compound & system & functional & remark & result \\
\hline
gas-phase protolysis MoH2(EtCp)2 + HI → MoH2(EtCp)I + EtCpH & EtCpH: 1-ethylcyclopentadiene & transition-state theory with Eckart tunneling on ωB97M-V//ωB97X-D3(BJ) & this method missed its lab check on rates & log₁₀[k∞(100 °C)/(cm³ molec⁻¹ s⁻¹)] -39.6; log₁₀[k∞(200 °C)/(cm³ molec⁻¹ s⁻¹)] -34.1; log₁₀[k∞(300 °C)/(cm³ molec⁻¹ s⁻¹)] -30.5; log₁₀[k∞(400 °C)/(cm³ molec⁻¹ s⁻¹)] -28.0 \\
the gas-phase abstraction Nb((CH3)3CN)(N(CH3)2)3 + CH3 → Nb((CH3)3CN)(CH3NCH2)(N(CH3)2)2 + CH4 & - & transition-state theory with Eckart tunneling on PBE0-D3(BJ)//ωB97X-D3(BJ) & not checked against measurements & log₁₀[k∞(100 °C)/(cm³ molec⁻¹ s⁻¹)] -14.9; log₁₀[k∞(200 °C)/(cm³ molec⁻¹ s⁻¹)] -14.5; log₁₀[k∞(300 °C)/(cm³ molec⁻¹ s⁻¹)] -14.2; log₁₀[k∞(400 °C)/(cm³ molec⁻¹ s⁻¹)] -14.0 \\
gas-phase oxidative addition Rh(hfac)(CO) + N2H4 → Rh(hfac)(NH2)2(CO) & hfac: hexafluoroacetylacetonate & transition-state theory with Eckart tunneling on PW6B95-D3(BJ)//ωB97X-D3(BJ) & the same calculation in ωB97M-V missed its lab check on rates; spin-contaminated; may be far slower at low pressure; the pair may be trapped as a complex & log₁₀[k∞(100 °C)/(cm³ molec⁻¹ s⁻¹)] -18.5; log₁₀[k∞(200 °C)/(cm³ molec⁻¹ s⁻¹)] -17.7; log₁₀[k∞(300 °C)/(cm³ molec⁻¹ s⁻¹)] -17.1; log₁₀[k∞(400 °C)/(cm³ molec⁻¹ s⁻¹)] -16.7 \\
protolytic elimination of HCl from RuCl2(CO)3 + N2H4 to form Ru(NH2NH)Cl(CO)3 in the gas phase & - & transition-state theory with Eckart tunneling on r2SCAN-D4//ωB97X-D3(BJ) & the same calculation in ωB97M-V missed its lab check on rates; overstated, as the saddle lies below the reactants; the pair may be trapped as a complex & log₁₀[k∞(100 °C)/(cm³ molec⁻¹ s⁻¹)] -9.7; log₁₀[k∞(200 °C)/(cm³ molec⁻¹ s⁻¹)] -10.6; log₁₀[k∞(300 °C)/(cm³ molec⁻¹ s⁻¹)] -11.3; log₁₀[k∞(400 °C)/(cm³ molec⁻¹ s⁻¹)] -11.7 \\
protolytic elimination of H2 from SiH2I2 + CH3C(O)OH to form SiHI2OC(CH3)(O) in the gas phase & - & transition-state theory with Eckart tunneling on CCSD(T)//ωB97X-D3(BJ) & the same calculation in ωB97M-V missed its lab check on rates; its basis overbinds saddles with such heavy atoms, so the barrier is probably too low & log₁₀[k∞(100 °C)/(cm³ molec⁻¹ s⁻¹)] -26.4; log₁₀[k∞(200 °C)/(cm³ molec⁻¹ s⁻¹)] -24.1; log₁₀[k∞(300 °C)/(cm³ molec⁻¹ s⁻¹)] -22.6; log₁₀[k∞(400 °C)/(cm³ molec⁻¹ s⁻¹)] -21.5 \\
gas-phase abstraction Al(N(CH3)2)3 + CH3 → Al(CH3NCH2)(N(CH3)2)2 + CH4 & - & transition-state theory with Eckart tunneling on PBE0-D3(BJ)//ωB97X-D3(BJ) & - & log₁₀[k∞(100 °C)/(cm³ molec⁻¹ s⁻¹)] -14.9; log₁₀[k∞(200 °C)/(cm³ molec⁻¹ s⁻¹)] -14.5; log₁₀[k∞(300 °C)/(cm³ molec⁻¹ s⁻¹)] -14.1; log₁₀[k∞(400 °C)/(cm³ molec⁻¹ s⁻¹)] -13.9 \\
the gas-phase ligand exchange CuCl + GeH4 → CuH + GeH3Cl & - & transition-state theory with Eckart tunneling on PBE0-D3(BJ)//ωB97X-D3(BJ) & not checked against measurements & log₁₀[k∞(100 °C)/(cm³ molec⁻¹ s⁻¹)] -16.4; log₁₀[k∞(200 °C)/(cm³ molec⁻¹ s⁻¹)] -14.8; log₁₀[k∞(300 °C)/(cm³ molec⁻¹ s⁻¹)] -13.9; log₁₀[k∞(400 °C)/(cm³ molec⁻¹ s⁻¹)] -13.3 \\
the gas-phase oxidative addition Mo(CH2CHCHCH2)2 + CH3CH2I → Mo(CH2CHCHCH2)2(C2H5)I & - & transition-state theory with Eckart tunneling on r2SCAN-D4//ωB97X-D3(BJ) & the same calculation in ωB97M-V missed its lab check on rates; needs a change of spin, so may be far slower; may be far slower at low pressure; backside and radical paths weren't searched & log10 of the high-pressure rate constant k∞ (cm³ molecule⁻¹ s⁻¹) on the singlet potential energy surface at T = 100 °C -19.6; log10 of the high-pressure rate constant k∞ (cm³ molecule⁻¹ s⁻¹) on the singlet potential energy surface at T = 200 °C -18.9; log10 of the high-pressure rate constant k∞ (cm³ molecule⁻¹ s⁻¹) on the singlet potential energy surface at T = 300 °C -18.5; log10 of the high-pressure rate constant k∞ (cm³ molecule⁻¹ s⁻¹) on the singlet potential energy surface at T = 400 °C -18.1 \\
vapor-phase ligand metathesis of TaCl5 with Ga(CH3)3 giving Ta(CH3)Cl4 and Ga(CH3)2Cl & - & transition-state theory with Eckart tunneling on PW6B95-D3(BJ)//ωB97X-D3(BJ) & not checked against measurements; overstated, as the saddle lies below the reactants & log₁₀[k∞(100 °C)/(cm³ molec⁻¹ s⁻¹)] -12.2; log₁₀[k∞(200 °C)/(cm³ molec⁻¹ s⁻¹)] -12.7; log₁₀[k∞(300 °C)/(cm³ molec⁻¹ s⁻¹)] -13.0; log₁₀[k∞(400 °C)/(cm³ molec⁻¹ s⁻¹)] -13.2 \\
the gas-phase ligand exchange WOF4 + SiH(CH3)3 → WH(O)F3 + SiF(CH3)3 & - & transition-state theory with Eckart tunneling on ωB97M-V//ωB97X-D3(BJ) & not checked against measurements & log₁₀[k∞(100 °C)/(cm³ molec⁻¹ s⁻¹)] -22.6; log₁₀[k∞(200 °C)/(cm³ molec⁻¹ s⁻¹)] -21.0; log₁₀[k∞(300 °C)/(cm³ molec⁻¹ s⁻¹)] -19.9; log₁₀[k∞(400 °C)/(cm³ molec⁻¹ s⁻¹)] -19.1 \\
protolytic elimination of HF from Rh(OH)2F4 + H2O to form Rh(OH)3F3 in the gas phase & - & transition-state theory with Eckart tunneling on CCSD(T)//ωB97X-D3(BJ) & the same calculation in ωB97M-V missed its lab check on rates; a large T1 diagnostic; its basis overbinds saddles with such heavy atoms, so the barrier is probably too low & log₁₀[k∞(100 °C)/(cm³ molec⁻¹ s⁻¹)] -22.9; log₁₀[k∞(200 °C)/(cm³ molec⁻¹ s⁻¹)] -20.9; log₁₀[k∞(300 °C)/(cm³ molec⁻¹ s⁻¹)] -19.5; log₁₀[k∞(400 °C)/(cm³ molec⁻¹ s⁻¹)] -18.5 \\
vapor-phase ligand metathesis of TiF4 with In(CH3)3 giving Ti(CH3)F3 and In(CH3)2F & - & transition-state theory with Eckart tunneling on r2SCAN-D4//ωB97X-D3(BJ) & not checked against measurements; a lower saddle may exist; overstated, as the saddle lies below the reactants & log₁₀[k∞(100 °C)/(cm³ molec⁻¹ s⁻¹)] -18.8; log₁₀[k∞(200 °C)/(cm³ molec⁻¹ s⁻¹)] -16.6; log₁₀[k∞(300 °C)/(cm³ molec⁻¹ s⁻¹)] -15.3; log₁₀[k∞(400 °C)/(cm³ molec⁻¹ s⁻¹)] -14.9 \\
gas-phase conversion of Sn(CH3)4 to Sn(SiH3)(CH3)3 via silylation by Si2H6 with release of SiH3CH3 & - & transition-state theory with Eckart tunneling on ωB97M-V//ωB97X-D3(BJ) & not checked against measurements & log₁₀[k∞(100 °C)/(cm³ molec⁻¹ s⁻¹)] -53.8; log₁₀[k∞(200 °C)/(cm³ molec⁻¹ s⁻¹)] -45.5; log₁₀[k∞(300 °C)/(cm³ molec⁻¹ s⁻¹)] -40.1; log₁₀[k∞(400 °C)/(cm³ molec⁻¹ s⁻¹)] -36.3 \\
the gas-phase addition WO2Cl2 + H2S → WO(OH)(SH)Cl2 & - & transition-state theory with Eckart tunneling on PBE0-D3(BJ)//ωB97X-D3(BJ) & not checked against measurements; may be far slower at low pressure & log₁₀[k∞(100 °C)/(cm³ molec⁻¹ s⁻¹)] -20.7; log₁₀[k∞(200 °C)/(cm³ molec⁻¹ s⁻¹)] -19.3; log₁₀[k∞(300 °C)/(cm³ molec⁻¹ s⁻¹)] -18.4; log₁₀[k∞(400 °C)/(cm³ molec⁻¹ s⁻¹)] -17.6 \\
the gas-phase ligand exchange HfHF3 + SiH4 → HfH2F2 + SiH3F & - & transition-state theory with Eckart tunneling on PW6B95-D3(BJ)//ωB97X-D3(BJ) & not checked against measurements & log₁₀[k∞(100 °C)/(cm³ molec⁻¹ s⁻¹)] -26.3; log₁₀[k∞(200 °C)/(cm³ molec⁻¹ s⁻¹)] -23.5; log₁₀[k∞(300 °C)/(cm³ molec⁻¹ s⁻¹)] -21.7; log₁₀[k∞(400 °C)/(cm³ molec⁻¹ s⁻¹)] -20.4 \\
the gas-phase abstraction Zn(C2H5)2 + NH2 → Zn(CH3CH)(C2H5) + NH3 & - & transition-state theory with Eckart tunneling on PW6B95-D3(BJ)//ωB97X-D3(BJ) & - & log₁₀[k∞(100 °C)/(cm³ molec⁻¹ s⁻¹)] -14.1; log₁₀[k∞(200 °C)/(cm³ molec⁻¹ s⁻¹)] -13.9; log₁₀[k∞(300 °C)/(cm³ molec⁻¹ s⁻¹)] -13.6; log₁₀[k∞(400 °C)/(cm³ molec⁻¹ s⁻¹)] -13.5 \\
RuOF4(g) + HN(CH3)2(g) → RuO(N(CH3)2)F3(g) + HF(g) & - & transition-state theory with Eckart tunneling on PW6B95-D3(BJ)//ωB97X-D3(BJ) & the same calculation in ωB97M-V missed its lab check on rates; overstated, as the saddle lies below the reactants & log₁₀[k∞(100 °C)/(cm³ molec⁻¹ s⁻¹)] -9.4; log₁₀[k∞(200 °C)/(cm³ molec⁻¹ s⁻¹)] -9.5; log₁₀[k∞(300 °C)/(cm³ molec⁻¹ s⁻¹)] -10.1; log₁₀[k∞(400 °C)/(cm³ molec⁻¹ s⁻¹)] -10.6 \\
gas-phase protolysis Pt(CH3)Cp(OH)2 + H2O → PtCp(OH)3 + CH4 & - & transition-state theory with Eckart tunneling on ωB97M-V//ωB97X-D3(BJ) & this method missed its lab check on rates & log₁₀[k∞(100 °C)/(cm³ molec⁻¹ s⁻¹)] -41.9; log₁₀[k∞(200 °C)/(cm³ molec⁻¹ s⁻¹)] -36.1; log₁₀[k∞(300 °C)/(cm³ molec⁻¹ s⁻¹)] -32.3; log₁₀[k∞(400 °C)/(cm³ molec⁻¹ s⁻¹)] -29.5 \\
oxidative addition of GeH4 to Rh(C2H4)2(acac) in the gas phase, giving RhH(C2H4)2(GeH3)(acac) & acac: acetylacetonate & transition-state theory with Eckart tunneling on r2SCAN-D4//ωB97X-D3(BJ) & the same calculation in ωB97M-V missed its lab check on rates; may be far slower at low pressure & log₁₀[k∞(100 °C)/(cm³ molec⁻¹ s⁻¹)] -17.6; log₁₀[k∞(200 °C)/(cm³ molec⁻¹ s⁻¹)] -16.7; log₁₀[k∞(300 °C)/(cm³ molec⁻¹ s⁻¹)] -16.2; log₁₀[k∞(400 °C)/(cm³ molec⁻¹ s⁻¹)] -15.7 \\
homogeneous gas reaction Sn(CH3)4 + SiF2 → Sn(SiF2CH3)(CH3)3 (bond insertion) & - & transition-state theory with Eckart tunneling on ωB97M-V//ωB97X-D3(BJ) & this method missed its lab check on rates; may be far slower at low pressure & log₁₀[k∞(100 °C)/(cm³ molec⁻¹ s⁻¹)] -26.7; log₁₀[k∞(200 °C)/(cm³ molec⁻¹ s⁻¹)] -24.0; log₁₀[k∞(300 °C)/(cm³ molec⁻¹ s⁻¹)] -22.3; log₁₀[k∞(400 °C)/(cm³ molec⁻¹ s⁻¹)] -21.0 \\
gas-phase ligand exchange TaH3Cp2 + AlCl3 → TaH3CpCl + AlCpCl2 & - & transition-state theory with Eckart tunneling on ωB97M-V//ωB97X-D3(BJ) & not checked against measurements; the pair may be trapped as a complex & log₁₀[k∞(100 °C)/(cm³ molec⁻¹ s⁻¹)] -27.6; log₁₀[k∞(200 °C)/(cm³ molec⁻¹ s⁻¹)] -25.0; log₁₀[k∞(300 °C)/(cm³ molec⁻¹ s⁻¹)] -23.2; log₁₀[k∞(400 °C)/(cm³ molec⁻¹ s⁻¹)] -22.0 \\
protolytic elimination of HI from SiH2I2 + CH3SH to form SiH2ISCH3 in the gas phase & - & transition-state theory with Eckart tunneling on r2SCAN-D4//ωB97X-D3(BJ) & the same calculation in ωB97M-V missed its lab check on rates; part of the path wasn't followed, so the barrier may be higher & log₁₀[k∞(100 °C)/(cm³ molec⁻¹ s⁻¹)] -22.2; log₁₀[k∞(200 °C)/(cm³ molec⁻¹ s⁻¹)] -20.5; log₁₀[k∞(300 °C)/(cm³ molec⁻¹ s⁻¹)] -19.4; log₁₀[k∞(400 °C)/(cm³ molec⁻¹ s⁻¹)] -18.6 \\
gas-phase reaction of Ti(CH3)Cl3 with HN(CH3)2 to form Ti(N(CH3)2)Cl3 by proton transfer and CH4 elimination & - & transition-state theory with Eckart tunneling on PBE0-D3(BJ)//ωB97X-D3(BJ) & the same calculation in ωB97M-V missed its lab check on rates & log₁₀[k∞(100 °C)/(cm³ molec⁻¹ s⁻¹)] -20.0; log₁₀[k∞(200 °C)/(cm³ molec⁻¹ s⁻¹)] -19.1; log₁₀[k∞(300 °C)/(cm³ molec⁻¹ s⁻¹)] -18.4; log₁₀[k∞(400 °C)/(cm³ molec⁻¹ s⁻¹)] -17.8 \\
gas-phase protolysis TiCpCl3 + HBr → TiCpBrCl2 + HCl & - & transition-state theory with Eckart tunneling on PW6B95-D3(BJ)//ωB97X-D3(BJ) & the same calculation in ωB97M-V missed its lab check on rates & log₁₀[k∞(100 °C)/(cm³ molec⁻¹ s⁻¹)] -21.7; log₁₀[k∞(200 °C)/(cm³ molec⁻¹ s⁻¹)] -20.1; log₁₀[k∞(300 °C)/(cm³ molec⁻¹ s⁻¹)] -19.1; log₁₀[k∞(400 °C)/(cm³ molec⁻¹ s⁻¹)] -18.3 \\
gas-phase ligand exchange CpNi(allyl) + SiCl4 → CpNiCl + SiCl3CH2CHCH2 & - & transition-state theory with Eckart tunneling on PW6B95-D3(BJ)//ωB97X-D3(BJ) & not checked against measurements; needs a change of spin, so may be far slower; another path, which needs no crossing of spins, may set the rate & triplet-channel log₁₀[k∞(100 °C)/(cm³ molecule⁻¹ s⁻¹)] -29.1; triplet-channel log₁₀[k∞(200 °C)/(cm³ molecule⁻¹ s⁻¹)] -26.0; triplet-channel log₁₀[k∞(300 °C)/(cm³ molecule⁻¹ s⁻¹)] -23.9; triplet-channel log₁₀[k∞(400 °C)/(cm³ molecule⁻¹ s⁻¹)] -22.5 \\
vapor-phase ligand metathesis of SnCl2 with SiH2Cl2 giving SnHCl and SiHCl3 & - & transition-state theory with Eckart tunneling on PBE0-D3(BJ)//ωB97X-D3(BJ) & not checked against measurements & log₁₀[k∞(100 °C)/(cm³ molec⁻¹ s⁻¹)] -22.0; log₁₀[k∞(200 °C)/(cm³ molec⁻¹ s⁻¹)] -20.5; log₁₀[k∞(300 °C)/(cm³ molec⁻¹ s⁻¹)] -19.5; log₁₀[k∞(400 °C)/(cm³ molec⁻¹ s⁻¹)] -18.8 \\
vapor-phase ligand metathesis of HfH2Cl2 with SiH4 giving HfH3Cl and SiH3Cl & - & transition-state theory with Eckart tunneling on PW6B95-D3(BJ)//ωB97X-D3(BJ) & not checked against measurements & log₁₀[k∞(100 °C)/(cm³ molec⁻¹ s⁻¹)] -28.0; log₁₀[k∞(200 °C)/(cm³ molec⁻¹ s⁻¹)] -24.7; log₁₀[k∞(300 °C)/(cm³ molec⁻¹ s⁻¹)] -22.7; log₁₀[k∞(400 °C)/(cm³ molec⁻¹ s⁻¹)] -21.3 \\
protolytic elimination of HCl from BCl3 + CH3CH2OH to form BCl2OCH2CH3 in the gas phase & - & transition-state theory with Eckart tunneling on PBE0-D3(BJ)//ωB97X-D3(BJ) & the same calculation in ωB97M-V missed its lab check on rates & log₁₀[k∞(100 °C)/(cm³ molec⁻¹ s⁻¹)] -16.0; log₁₀[k∞(200 °C)/(cm³ molec⁻¹ s⁻¹)] -15.7; log₁₀[k∞(300 °C)/(cm³ molec⁻¹ s⁻¹)] -15.4; log₁₀[k∞(400 °C)/(cm³ molec⁻¹ s⁻¹)] -15.2 \\
gas-phase conversion of IrCl3 to Ir(SiHCl2)Cl2 via silylation by SiH2Cl2 with release of HCl & - & transition-state theory with Eckart tunneling on ωB97M-V//ωB97X-D3(BJ) & not checked against measurements; overstated, as the saddle lies below the reactants; strong spin-orbit coupling is left out & log₁₀[k∞(100 °C)/(cm³ molec⁻¹ s⁻¹)] -9.6; log₁₀[k∞(200 °C)/(cm³ molec⁻¹ s⁻¹)] -9.9; log₁₀[k∞(300 °C)/(cm³ molec⁻¹ s⁻¹)] -10.5; log₁₀[k∞(400 °C)/(cm³ molec⁻¹ s⁻¹)] -11.0 \\
gas-phase ligand exchange Cu(hfac)(cod) + AlH3 → CuH(cod) + AlH2(hfac) & cod: 1,5-cyclooctadiene, hfac: hexafluoroacetylacetonate & transition-state theory with Eckart tunneling on PBE0-D3(BJ)//ωB97X-D3(BJ) & not checked against measurements; in ωB97M-V at 300 °C it's limited by collisions, so only an upper bound; overstated, as the saddle lies below the reactants & log₁₀[k∞(100 °C)/(cm³ molec⁻¹ s⁻¹)] -9.4; log₁₀[k∞(200 °C)/(cm³ molec⁻¹ s⁻¹)] -9.3; log₁₀[k∞(300 °C)/(cm³ molec⁻¹ s⁻¹)] -9.3; log₁₀[k∞(400 °C)/(cm³ molec⁻¹ s⁻¹)] -9.3 \\
gas-phase ligand exchange Ir(cod)Cp + AlH3 → IrH(cod) + AlH2Cp & cod: 1,5-cyclooctadiene & transition-state theory with Eckart tunneling on PBE0-D3(BJ)//ωB97X-D3(BJ) & not checked against measurements; in ωB97M-V at 300 °C it's limited by the products' separation, so only an upper bound; one step's saddle wasn't found in DFT & log₁₀[k∞(100 °C)/(cm³ molec⁻¹ s⁻¹)] -26.7; log₁₀[k∞(200 °C)/(cm³ molec⁻¹ s⁻¹)] -22.5; log₁₀[k∞(300 °C)/(cm³ molec⁻¹ s⁻¹)] -19.7; log₁₀[k∞(400 °C)/(cm³ molec⁻¹ s⁻¹)] -17.8 \\
vapor-phase ligand metathesis of NbCl5 with GeH4 giving NbHCl4 and GeH3Cl & - & transition-state theory with Eckart tunneling on r2SCAN-D4//ωB97X-D3(BJ) & not checked against measurements & log₁₀[k∞(100 °C)/(cm³ molec⁻¹ s⁻¹)] -26.1; log₁₀[k∞(200 °C)/(cm³ molec⁻¹ s⁻¹)] -23.3; log₁₀[k∞(300 °C)/(cm³ molec⁻¹ s⁻¹)] -21.5; log₁₀[k∞(400 °C)/(cm³ molec⁻¹ s⁻¹)] -20.1 \\